Formula  Symmetry  Theory  Result
Ti5CN4  #166  r²SCAN+rVV10  mass per unit volume 5.34 g/cm3; formation energy ΔEcp relative to the most competing phases 11 meV atom⁻¹; cohesive energy per atom 6.98 eV per atom; D(EF) 0.39 per eV per atom
La2YO3  #164  r²SCAN  mass per unit volume 7.19 g/cm3; formation energy ΔEcp relative to the most competing phases 65 meV atom⁻¹; cohesive energy per atom 6.50 eV per atom; D(EF) 0.48 per eV per atom
antimony trichloride difluoride  #82  r²SCAN+D4  mass per unit volume 3.01 g/cm3; formation energy ΔEcp relative to the most competing phases -5 meV atom⁻¹
LaZn2PN4  I-42m  rev-vdW-DF2  mass per unit volume 6.18 g/cm3; formation energy ΔEcp relative to the most competing phases -62 meV atom⁻¹